Computed values

Cu4Zn2Sn2Se7S (P1)
functional: PET-MAD-S 1.6+D3(BJ) (machine-learned potential)
shear modulus (Hill average): 24.25 GPa
Young's modulus (Hill average): 64.63 GPa
highest zone-centre vibration of the computed cell: 299.7 cm⁻¹
energy of mixing from Cu2ZnSnS4 and Cu2ZnSnSe4 in the Pmn21 structure: 2.542 meV/atom
Poisson's ratio (Hill average): 0.332
longitudinal speed of sound in a polycrystal: 4.151 km/s

MgTiPdIn (P4mm, tetragonal)
functional: PET-OMat-S (machine-learned potential)
shear modulus (Hill average): 35.71 GPa
Young's modulus (Hill average): 92.51 GPa
elastic constant C11: 111.0 GPa
elastic constant C12: 57.11 GPa
elastic constant C13: 58.73 GPa
elastic constant C33: 106.9 GPa

Fr2NbOF5 (I4mm, tetragonal)
functional: PET-MAD-S 1.6 (machine-learned potential)
shear modulus (Hill average): 3.86 GPa
Young's modulus (Hill average): 10.31 GPa
elastic constant C11: 24.19 GPa
elastic constant C12: 4.76 GPa
elastic constant C13: 3.86 GPa
elastic constant C33: 21.24 GPa

RbCuZnSe2 (Cmme, orthorhombic)
functional: DFT-PBEsol
shear modulus (Hill average): 9.79 GPa
Young's modulus (Hill average): 25.78 GPa
highest zone-centre vibration of the computed cell: 312.9 cm⁻¹
Poisson's ratio (Hill average): 0.316
longitudinal speed of sound in a polycrystal: 2.714 km/s
transverse speed of sound in a polycrystal: 1.407 km/s

Pd5Ge7 (I4mm, tetragonal)
functional: SevenNet-l3i5 (machine-learned potential)
shear modulus (Hill average): 17.25 GPa
Young's modulus (Hill average): 49.18 GPa
elastic constant C11: 145.0 GPa
elastic constant C12: 102.1 GPa
elastic constant C13: 96.55 GPa
elastic constant C33: 120.7 GPa

NbS2F2 (P-1, triclinic)
functional: rVV10
shear modulus (Hill average): 22.23 GPa
Young's modulus (Hill average): 56.66 GPa
Poisson's ratio (Hill average): 0.275

Ba2SrIn2P4 (C2/m, monoclinic)
functional: PET-MAD-S 1.6 (machine-learned potential)
shear modulus (Hill average): 24.93 GPa
Young's modulus (Hill average): 62.77 GPa
highest zone-centre vibration of the computed cell: 315.0 cm⁻¹
Poisson's ratio (Hill average): 0.259
longitudinal speed of sound in a polycrystal: 4.047 km/s
transverse speed of sound in a polycrystal: 2.309 km/s

Sb4Se3 (R-3m, rhombohedral)
functional: optPBE-vdW
shear modulus (Hill average): 19.16 GPa
Young's modulus (Hill average): 47.99 GPa
elastic constant C11: 79.19 GPa
elastic constant C12: 23.50 GPa
elastic constant C13: 22.15 GPa
elastic constant C33: 30.48 GPa

In3Ga5Sb8 (R3m)
functional: PET-OMAD-S (machine-learned potential)
shear modulus (Hill average): 22.77 GPa
Young's modulus (Hill average): 58.12 GPa
elastic constant C11: 77.41 GPa
elastic constant C12: 27.07 GPa
elastic constant C13: 23.36 GPa
elastic constant C33: 87.08 GPa

Ag2RaSiS4 (I-42m, tetragonal)
functional: PET-MAD-S 1.6 (machine-learned potential)
shear modulus (Hill average): 13.42 GPa
Young's modulus (Hill average): 36.88 GPa
elastic constant C11: 71.66 GPa
elastic constant C12: 52.73 GPa
elastic constant C13: 37.98 GPa
elastic constant C33: 52.16 GPa

RbBiSeTe (R3m, rhombohedral)
functional: PET-MAD-S 1.6 (machine-learned potential)
shear modulus (Hill average): 15.79 GPa
Young's modulus (Hill average): 40.14 GPa
elastic constant C11: 50.72 GPa
elastic constant C12: 15.61 GPa
elastic constant C13: 20.47 GPa
elastic constant C33: 48.35 GPa

Ca2AgPt3 (R-3m, rhombohedral)
functional: PET-OMat-S (machine-learned potential)
shear modulus (Hill average): 44.11 GPa
Young's modulus (Hill average): 116.3 GPa
elastic constant C11: 181.4 GPa
elastic constant C12: 77.86 GPa
elastic constant C13: 66.95 GPa
elastic constant C33: 178.1 GPa

Cd4Al2PNO4 (Cm, monoclinic)
functional: DFT-PBEsol
shear modulus (Hill average): 28.72 GPa
Young's modulus (Hill average): 79.10 GPa
highest zone-centre vibration of the computed cell: 727.6 cm⁻¹
energy of mixing from Cd2AlNO2 and Cd2AlPO2 in the Cmc21 structure: 31.05 meV/atom
Poisson's ratio (Hill average): 0.377
longitudinal speed of sound in a polycrystal: 5.110 km/s

TiNi2P2 (P-3m1)
functional: DFT-PBEsol
shear modulus (Hill average): 71.42 GPa
Young's modulus (Hill average): 188.7 GPa
elastic constant C11: 272.1 GPa
elastic constant C12: 121.2 GPa
elastic constant C13: 134.4 GPa
elastic constant C33: 254.5 GPa

CaPtAuIn (R3m, rhombohedral)
functional: SevenNet-l3i5 (machine-learned potential)
shear modulus (Hill average): 20.12 GPa
Young's modulus (Hill average): 54.88 GPa
elastic constant C11: 123.5 GPa
elastic constant C12: 87.26 GPa
elastic constant C13: 42.41 GPa
elastic constant C33: 69.17 GPa

Pd6CuAg2Zn3 (P-1, triclinic)
functional: PET-MAD-S 1.6 (machine-learned potential)
shear modulus (Hill average): 39.85 GPa
Young's modulus (Hill average): 108.6 GPa
highest zone-centre vibration of the computed cell: 229.9 cm⁻¹
energy of mixing from Pd2CuZn and Pd2AgZn in the C2/m structure: 6.959 meV/atom
Poisson's ratio (Hill average): 0.362
longitudinal speed of sound in a polycrystal: 4.188 km/s